Computed values

Calculations on the aqueous cleavage of the Si-Si bond of SiH(OH)-Si on an edge of a ten-atom cage cut from silicon and capped with H, as on a (100) face (a cluster model of silicon) by OH⁻ (3 further explicit waters, etchant at 1 mol/L, associative path) with ωB97M-V/C-PCM//B3LYP-D4 (remark: this method missed its lab check) yield a Gibbs free energy barrier at 25 °C (largest rise from the reactants or any preceding minimum) of 56.5 kJ mol⁻¹ and a log10(k_Eyring/s⁻¹) per bond at 25 °C with 1 mol/L etchant of 2.9.
Calculations on the aqueous cleavage of the Ge-Si bond of GeH(SiH3)F-SiH3 (a cluster model of SiGe) by OH⁻ (3 further explicit waters, etchant at 1 mol/L, associative path) with PBE0-D3(BJ)/SMD//B3LYP-D4 (remark: this method missed its lab check; rough, as its top isn't a saddle; a lower path may exist; ωB97M-V's barriers for Ge and SiGe are far above those from measured etch rates) yield a Gibbs free energy barrier at 25 °C (largest rise from the reactants or any preceding minimum) of 158.4 kJ mol⁻¹ and a log10(k_Eyring/s⁻¹) per bond at 25 °C with 1 mol/L etchant of -15.0.
Calculations on the aqueous-phase H2O2 oxidation of the Si-Si bond in a SiH(GeH3)2-SiH3 cluster representing SiGe (extra explicit H2O: 3, etchant: 1 mol/L, mechanism: one-step oxidation) with r2SCAN-D4/SMD//B3LYP-D4 (remark: this method missed its lab check) yield a Gibbs free energy barrier at 25 °C (largest rise from the reactants or any preceding minimum) of 88.8 kJ mol⁻¹ and a log10(k_Eyring/s⁻¹) per bond at 25 °C with 1 mol/L etchant of -2.8.
Calculations on the aqueous cleavage of the Si-O bond of SiF3-OSi(OSiH3)3 (a cluster model of SiO2) by F⁻ (3 further explicit waters, etchant at 1 mol/L, associative path) with r2SCAN-D4/SMD//B3LYP-D4 (remark: this method missed its lab check) yield a Gibbs free energy barrier at 25 °C (largest rise from the reactants or any preceding minimum) of 32.0 kJ mol⁻¹ and a log10(k_Eyring/s⁻¹) per bond at 25 °C with 1 mol/L etchant of 7.2.
Calculations on the oxidation of the Ge–Si bond in GeH2(SiH3)-SiH3 (a cluster model of SiGe) by aqueous H2O2 in the presence of HCl (concerted oxidation pathway, 3 extra explicit waters, 1 mol L⁻¹ pre-associated etchant) with ωB97M-V/C-PCM//B3LYP-D4 (remark: this method missed its lab check; ωB97M-V's barriers for Ge and SiGe are far above those from measured etch rates) yield a Gibbs free energy barrier at 25 °C (largest rise from the reactants or any preceding minimum) of 144.2 kJ mol⁻¹ and a log10 of the Eyring rate constant per bond (s⁻¹) at 25 °C and 1 M preassociated etchant of -12.5.
With LC-ωPBE-D3(BJ)/SMD//B3LYP-D4, we obtain for Ti–N bond cleavage in Ti(OH)3-NHTi(OH)3 (a cluster model of an oxidized titanium nitride surface) by H3PO4 in aqueous solution (with 3 extra explicit water molecules and 1 M etchant, route where the new group first attaches to the metal) (remark: this method missed its lab check; the metal has fewer neighbors than in many solids, so may react far more easily than its film; the metal may hold too few waters; ωB97M-V's barriers on metals are below measured ones; forms with a further bridge, which can be much lower, were left out) a Gibbs free energy barrier at 25 °C (largest rise from the reactants or any preceding minimum) of 42.6 kJ mol⁻¹ and a log10(k_Eyring/s⁻¹) per bond at 25 °C with 1 mol/L etchant of 5.3.
With ωB97M-V/SMD//B3LYP-D4, we obtain for OH⁻-mediated Al–O bond scission in the Al2O3 model cluster Al(OH)F(H2O)-OAl(OH)2(H2O) in water (hydrolysis reaction, 3 additional explicit waters, etchant concentration 1 mol/L) (remark: this method missed its lab check; the metal has fewer neighbors than in many solids, so may react far more easily than its film; the metal may hold too few waters; ωB97M-V's barriers on metals are below measured ones; forms with a further bridge, which can be much lower, were left out) a Gibbs free energy barrier at 25 °C (largest rise from the reactants or any preceding minimum) of 31.0 kJ mol⁻¹ and a log10(k_Eyring/s⁻¹) per bond at 25 °C with 1 mol/L etchant of 7.4.
Calculations on the oxidation of the Si–Ge bond in Si(OSiH3)(GeH3)2-GeH3 (a cluster model of native-oxide-covered SiGe) by aqueous peracetic acid (extra explicit H2O: 3, etchant: 1 mol/L, mechanism: one-step oxidation) with ωB97M-V/SMD//B3LYP-D4 (remark: this method missed its lab check; ωB97M-V's barriers for Ge and SiGe are far above those from measured etch rates) yield a Gibbs free energy barrier at 25 °C (largest rise from the reactants or any preceding minimum) of 98.7 kJ mol⁻¹, a log10(k_Eyring/s⁻¹) per bond at 25 °C with 1 mol/L etchant of -4.5 and a log_10 of the second-order transition-state theory rate constant per bond in M⁻¹ s⁻¹ (25 °C, dilute limit) of -4.5.